{"formula": "amorphous In-Ga-Zn-O (In:Ga:Zn = 2:1:3)", "case": "Zn atom (bonded to 4 O; 3.68 Å from the defect) at an O vacancy (charge +2; the missing O was bonded to 2 Ga and 2 Zn; nearest metals Ga at 2.1 Å, Zn at 2.2 Å, Zn at 2.4 Å, Ga at 2.4 Å and Zn at 3.2 Å)", "xc": "r2SCAN", "remark": "not checked against measurements; a learned potential made the glass; without the cell's charged background, about 0.2 eV higher per unit of positive charge; with the core hole its sign may differ", "Zn 1s binding energy shift in the initial-state approximation, relative to the Zn mean in the pristine film [eV]": -0.07, "initial-state Zn 1s core-level shift (CLS) from the same atom's binding energy in the pristine structure [eV]": 0.04}
{"formula": "wurtzite ZnO", "sg": "P6_3mc, #186", "case": "missing zinc atom next to silver on the zinc site (v_Zn–Ag_Zn), spin-polarized, total moment 2 μB at charge state +1 and 1 μB at charge state 0", "xc": "HISS", "remark": "the spin is unsure; a lower electronic state was found; such values missed their lab check", "PL FWHM (0 K, electron capture, initial charge +1) [eV]": 0.45}
{"formula": "cubic diamond (C)", "case": "substitutional cobalt (Co_C), spin-polarized, total moment 1 μB at charge state 0 and 2 μB at charge state -1", "xc": "HISS", "remark": "such values missed their lab check", "relaxation energy in charge state 0, from the equilibrium geometry of charge state -1 [eV]": 0.25, "S (q = 0, from the q = -1 geometry)": 4.7, "effective vibrational quantum ħΩ at charge 0 along the generalized coordinate Q between charge states 0 and -1 [meV]": 53, "relaxation energy in charge state -1, from the equilibrium geometry of charge state 0 [eV]": 0.25, "S (q = -1, from the q = 0 geometry)": 4.6, "effective vibrational quantum ħΩ at charge -1 along the generalized coordinate Q between charge states 0 and -1 [meV]": 55}
{"formula": "amorphous Hf0.5Zr0.5O2 on amorphous SiO2", "case": "O atom (bonded to 3 Hf at 2.04 to 2.14 Å; 2.1 Å from the defect's centre; 4.3 Å into the amorphous Hf0.5Zr0.5O2 from the interface) at interstitial H (charge +2; spin moment 1 μB; 5.0 Å into the amorphous Hf0.5Zr0.5O2 from the interface) in a stack", "xc": "HSE06 ΔSCF", "remark": "atoms' shifts narrowly missed their lab check; one small model of the interface; the mean of any spin-split line", "O 1s core-level shift relative to the same atom in the defect-free structure [eV]": 0.53}
{"formula": "Ta2C (tantalum carbide)", "sg": "P-3m1, #164", "case": "palladium diffusing by the vacancy mechanism, substituting for Ta, as a complex with a vacant Ta site", "xc": "optB86b-vdW on r2SCAN geometries", "remark": "not checked against measurements", "E_b(solute–vacancy), with E_b > 0 for attraction [eV]": 0.76}
{"formula": "junction of amorphous HfO2 and amorphous SiO2 between TiN(001) slabs with its oxygen content raised by 1.7 atoms per square nanometer", "case": "Ti atom (bonded to 6 N at 1.72 to 2.54 Å; bonded to the added N; 0.4 Å outside the electrode's outer plane against the amorphous SiO2) at N on O's site (2.1 Å into the amorphous SiO2 from the electrode's outer plane) in a stack", "xc": "r2SCAN ΔSCF", "remark": "atoms' shifts narrowly missed their lab check; one small model of the interface; the stack has a lower, rebuilt form", "Ti 2p3/2 XPS peak position in binding energy (E_F = 0, calibrated to one measured peak) [eV]": 455.38, "Ti 2p core-level shift (CLS) referenced to the mean binding energy within the electrode in the absence of the defect [eV]": 0.25}
{"formula": "amorphous SiO2 with one OH group per six Si atoms (Si36O75H6 model)", "case": "reaction Si-OH + HBr → Si-Br + H2O of one molecule with one Si-OH bond, one representative site: d(Si–O) = 1.61 Å, ∠Si–O–H = 120°, attacked Si neighbors 4 O, leaving O neighbors 1 H + 1 Si", "xc": "r2SCAN+rVV10", "remark": "this method missed its lab check on reaction energies; the glass is a bond-switching model", "net reaction energy (zero at infinitely separated molecule and glass, byproduct evolved as free gas, exothermic negative) [eV]": 0.44}
{"formula": "Si(001)-(2×1):H surface (termination intact outside the sites involved)", "case": "band of the Si-O stretch of OH bonded to Si (mixed with the bend of OH bonded to Si; motion of the slab's own bonds; the lower in wavenumber of 2 such; one mode per cell) at the reacting site after the step H2O(g) → OH* + H* (at the two atoms of one dimer (bare Si and bare Ge)), slab model with a cell area of 2.4 nm²", "xc": "r2SCAN+rVV10", "remark": "the product may have lower forms", "harmonic normal-mode frequency [cm^-1]": 794, "harmonic frequency ω of the deuterated analog (D for H) [cm^-1]": 625}
{"formula": "dissociation of adsorbed IrH(PF3)4 to adsorbed IrH(PF3)3 and PF3 on the Ir(111) surface with CO preadsorbed at a coverage of 5.6 nm⁻²", "case": "periodic surface cell of 1.61 square nanometres", "xc": "RPBE//rev-vdW-DF2", "remark": "this method puts whole depositions too far uphill; an adsorbed state may be short-lived", "reaction energy with each species adsorbed separately [eV]": -0.55}
{"formula": "CCHCHCC/Mo5Si3(110) (Si-terminated)", "xc": "rev-vdW-DF2", "remark": "this method missed its lab check", "formation energy referenced to gas-phase CH4 and H2 [eV]": 6.69}
{"formula": "interstitial O in non-crystalline In-Ga oxide of metal ratio In:Ga = 2:1", "case": "where the defect of charge 0 is a peroxide species, first O coordinated to Ga at 1.92 Å and In at 2.18 Å, second to In at 2.15 and 2.26 Å", "xc": "DD-PBE0", "remark": "a learned potential made the glass; not checked against measurements, and a related check on crystals missed; one site in one model", "E_CBM - E(0/2-) [eV]": 1.14, "E(0/2-) - E_VBM [eV]": 2.08}
{"formula": "uncharged 180° wall between polar domains in NbOI2-structured monolayer NbOCl2", "case": "at +4% strain along the metal-oxygen chain axis with the other axis held, started within a pair of chains, two walls per 2 cells", "xc": "LDA", "remark": "not checked against measurements; the wall may be at a saddle, and functionals differ widely", "domain-wall energy per unit length (negative when stripes are favoured) [meV/Å]": 1.56, "maximum polar displacement between domain walls normalized to the single-domain value": 0.99}
{"formula": "hydroxylated α-Al2O3(0001) termination with 15.3 μ-OH/nm²", "case": "Zr atom (in C9H24N3Zr; bonded to 3 N, and to 3 O of the surface) of the adsorbed product of the step O-H* + Zr(NEtMe)4 → O-Zr(NEtMe)3* + HNEtMe, 0.73 nm⁻² coverage", "xc": "HSE06 ΔSCF on r2SCAN+rVV10 geometries", "remark": "not checked against measurements; the product may have lower forms; less sure for a transition metal in a compound", "core-level Zr 3d5/2 binding-energy shift (relative to Zr bonded to 4 N in gaseous Zr(NEtMe)4) [eV]": -0.74}
{"formula": "Ge–Si bond cleavage in Ge(SiH3)2F-SiH3 (a cluster model of SiGe) by OH⁻ in aqueous solution", "case": "3 additional explicit H₂O, etchant at 1 mol L⁻¹, associative reaction path", "xc": "B3LYP-D4/C-PCM", "remark": "this method missed its lab check; ωB97M-V's barriers for Ge and SiGe are far above those from measured etch rates", "free energy rise between the two structures that determine the ωB97M-V barrier (25 °C) [kJ mol⁻¹]": 103.3}
{"formula": "HF-adsorbed a-InGaZnO4 (3.4 HF/nm², initially bare surface)", "case": "reaction HF(g) → HF(surface, split or whole), in-plane supercell area: 1.16 nm2", "xc": "RPBE//r2SCAN+rVV10", "remark": "not checked against measurements; a rebuilt layer, which a real surface needn't reach; one patch of a glass that a learned potential made", "mean reaction energy between zero coverage and this coverage [eV]": -1.31, "mean energy of reaction for raising the coverage from 1.7 per nm² to this value [eV]": -1.46}
{"formula": "WC (tungsten carbide)", "sg": "P-6m2, #187", "case": "antimony interstitial defect (Sb_i)", "xc": "PBEsol on r2SCAN geometries", "remark": "not checked against measurements; it pushes an atom of C off its site", "solution energy of Sb relative to bulk Sb [eV]": 12.80}
{"formula": "V_O–2F complex near the interface of a-HfO2 on a-InGaZnO4", "case": "2.0 angstroms inside the InGaZnO4 (amorphous) from interface 2", "xc": "HSE06", "remark": "one site in one model; a nearby site is lower; a lower state of another sort isn't counted; a lower structure may be missing; the defect moves or rebonds away from this site; not checked against measurements", "total energy gain from adding 2 free F atoms, charge state +2 throughout [eV]": 6.56, "binding energy against dissociation into 2 free F atoms (positive = bound), at E_F = E_V of amorphous InGaZnO4 [eV]": 6.56, "E_B (positive = exothermic binding) from 2 atomic F, midgap E_F in a-InGaZnO4 [eV]": 6.56}
{"formula": "rhombohedral LaAlO3", "sg": "R-3c, #167", "case": "cobalt on the aluminum site (Co_Al), spin-polarized, total moment 3 μB at charge state -1 and 2 μB at charge state -2", "xc": "DD-r2SCAN", "remark": "a lower electronic state was found; such barriers missed their lab check, and real ones can be far lower", "classical electron capture barrier at charge -1 from the configuration coordinate diagram [eV]": 0.08, "Marcus barrier for electron capture in charge state -1 [eV]": 0.08}
{"formula": "(dimethylamino)trimethylsilane (DMATMS) adsorbed on the bare NiO(100) surface", "case": "intact molecule, surface coverage 0.73 nm^-2", "xc": "rev-vdW-DF2//r2SCAN+rVV10", "remark": "not checked against measurements; no Hubbard U", "E_ad (negative values indicate attraction to the surface) [eV]": -1.18}
{"formula": "the reaction Pt(CH3)2(CO)2* → Pt(CH2)(CH3)(CO)2* + H* on Si-terminated PtSi(011) (axes b < a < c) precovered with 3.8 N(CH3)2 per nm²", "case": "1.58 nm² cell", "xc": "harmonic transition-state theory on RPBE//rev-vdW-DF2", "remark": "may be too fast, as any rise to the separated fragments isn't counted", "base-10 logarithm of the reaction probability per incident gas molecule at 300 °C, if not blocked by the layer": -28.4}
{"formula": "α-quartz SiO2(0001) with 9.7 F per nm²", "case": "etch step (*O)SiF3 + ClF3(g) → *OClF2 + SiF4(g) (ClF3 breaking the last Si-O back bond; once the site has reacted with 1 HF), 1.44 nm² cell", "xc": "r2SCAN+rVV10", "remark": "the saddle covers only a later part of the step", "Si-F distance at the transition state (a bond that the reaction forms) [Å]": 1.64, "O-Cl distance at the transition state (a bond that the reaction forms) [Å]": 2.04, "fluorine–chlorine separation in the transition state for the bond that breaks [Å]": 2.29, "silicon–oxygen separation in the transition state for the bond that breaks [Å]": 2.21}
{"formula": "reaction Ru(dmbd)(CO)3* → Ru(dmbd)(CO)2* + CO* on Al/Ru-terminated RuAl(110)", "case": "dmbd: 2,3-dimethylbutadiene", "xc": "r2SCAN+rVV10//rev-vdW-DF2", "remark": "the same calculation in rev-vdW-DF2 missed its lab check; the slab's lower magnetic state isn't used", "E_a from the adsorbed reactant [eV]": 0.08, "transition-state energy relative to the gas-phase reactant [eV]": -3.50}
{"formula": "wurtzite AlN with 8.33% Zn and 8.33% Ge on the cation sublattice", "case": "stress-free, one Al40Zn4Ge4N48 SQS, homogeneous ferroelectric reversal along the path through the layered-hexagonal nonpolar reference", "xc": "r2SCAN+rVV10", "remark": "not checked against measurements", "energy barrier to polarisation reversal, ΔE_b [meV per formula unit]": 269.4, "ΔE(reversed − initial), same dopant site occupancy [meV per formula unit]": 1.9, "P_s = ΔP/2 along the c axis [μC cm⁻²]": 135.5}
{"formula": "m-HfO2(-111) fluorinated to 18.3 F per nm²", "case": "reaction Hf* + 4 F* + 2 Hhfac(g) → Hf vacancy + HfF2(hfac)2(g) + 2 HF(g) at a top Hf atom (originally bonded to 6 F; already out on the surface, 6.3 Å from its lattice site), surface: rebuilt, cell area: 1.31 nm²", "xc": "ωB97M-V//r2SCAN+rVV10", "remark": "r2SCAN+rVV10 missed its lab check on which materials etch; the surface has many rebuilt forms, and lower ones may exist; the surface is metastable, as it has a lower form", "ΔE_overall per atom removed [eV]": 1.95}
{"formula": "amorphous HfO2 with 6.7 OH/nm²", "case": "band of the bend of OH bonded to two Hf (the 2nd highest in wavenumber of 3 such; one mode per cell) at the reacting site before the step O-H* + SiMe3(NMe2) → O-SiMe3* + HNMe2, slab model with a cell area of 1.2 nm²", "xc": "rev-vdW-DF2", "remark": "such values missed their lab check in r2SCAN+rVV10; one small patch, and a learned potential made the glass", "harmonic normal-mode frequency [cm^-1]": 763}
{"formula": "amorphous Ga2O3", "case": "O atom (bonded to 3 Ga; 3.39 Å from the defect) at an O vacancy (charge 0; the missing O was bonded to 3 Ga; nearest metals Ga at 1.6 Å, Ga at 1.8 Å, Ga at 2.1 Å, Ga at 3.1 Å and Ga at 3.3 Å)", "xc": "r2SCAN", "remark": "not checked against measurements; a learned potential made the glass; with the core hole its sign may differ", "O 1s binding energy shift in the initial-state approximation, relative to the O mean in the pristine film [eV]": -0.06, "initial-state O 1s core-level shift (CLS) from the same atom's binding energy in the pristine structure [eV]": 0.10}
{"formula": "amorphous In-Zn oxide (In:Zn = 1:2)", "case": "Zn atom (bonded to 4 O; 3.39 Å from the defect) at interstitial H (charge -1; as H on metal; nearest metals Zn at 1.6 Å, In at 2.2 Å, Zn at 2.4 Å, Zn at 3.1 Å and In at 3.3 Å)", "xc": "LAK on r2SCAN geometries", "remark": "such values missed their lab check; a learned potential made the glass; usually not the lowest form at this charge", "zinc-67 quadrupolar coupling C_Q [MHz]": 18.4}
{"formula": "gaseous GaEtCl", "case": "name: chloro(ethyl)gallium", "xc": "binary-encounter-Bethe (BEB) theory on G0W0 levels//ωB97X-D3(BJ)", "remark": "not checked against measurements", "peak position of the electron-impact ionization cross section [eV]": 70}
{"formula": "amorphous In-Ga-Zn-O (In:Ga:Zn = 2:3:1)", "case": "O atom (neighbours Ga at 1.84 Å (which has 4 O), Ga at 1.86 Å (4 O), Ga at 2.00 Å (4 O); 3.69 Å from the defect) at interstitial H (charge -1; as H on metal; nearest metals Ga at 1.7 Å, Zn at 1.8 Å, Ga at 2.7 Å, Ga at 3.1 Å and In at 3.2 Å)", "xc": "LAK ΔSCF on r2SCAN geometries", "remark": "not checked against measurements; a learned potential made the glass; usually not the lowest form at this charge; without the cell's charged background, about 0.2 eV higher per unit of positive charge", "O 1s XPS binding energy shift vs. the mean over O atoms in the defect-free film [eV]": 0.56}
{"formula": "amorphous Ga-Zn oxide (Ga:Zn = 1:1)", "case": "Ga atom (neighbours O at 1.79, 1.84, 1.87 and 1.89 Å; nearest metal Zn at 2.80 Å; 6.04 Å from the defect) at an O vacancy holding one H (charge 0; as H on metal; the missing O was bonded to 1 Ga and 3 Zn; nearest metals Zn at 1.7 Å, Zn at 2.0 Å, Ga at 2.2 Å, Zn at 2.7 Å and Zn at 3.0 Å)", "xc": "r2SCAN", "remark": "not checked against measurements; a learned potential made the glass; it may ionize in a larger cell; this method's Ga and In couplings were 30 to 70% too small in two measured radicals; the isotropic part lacks core polarization; this form is never the stable one in HSE06", "⁶⁹Ga Fermi-contact hyperfine constant [MHz]": 91.9, "smallest-magnitude principal component of the ⁶⁹Ga HFC tensor [MHz]": 90.0, "⁶⁹Ga HFC tensor principal value of intermediate magnitude [MHz]": 90.3, "principal ⁶⁹Ga hyperfine coupling constant of largest magnitude [MHz]": 95.3}
{"formula": "amorphous In-Ga oxide (In:Ga = 1:2)", "case": "In atom (bonded to 5 O at 2.10 to 2.18 Å), defect-free, quenched sample 4", "xc": "r2SCAN", "remark": "such values missed their lab check, which had only other elements; a learned potential made the glass", "indium-115 quadrupolar coupling C_Q [MHz]": 242, "quadrupole asymmetry parameter η": 0.78}
{"formula": "bare InAs(110)", "case": "etch step SF4(g) → 2 F (each on 1 In) + SF2 (on 1 As) (SF4 breaking its S-F bond), 1.57 nm² cell", "xc": "r2SCAN+rVV10", "zero-point energy correction to the reaction energy, from separated reactants to product [eV]": -0.05}